Calculated properties

compound	system	method	remark	alloy formation energy referenced to the corresponding PbO and PbS sheets [meV/atom]
Pb$_2$SO	2D form	DFT-PBEsol	doubtful: it includes the strain energy of another functional's geometry	280.0